DFT results

GGA-PBEsol run on fcc Ir (Fm-3m), neutral Ir interstitial, 27-atom cell finished: maximum host-atom displacement = 0.370 Å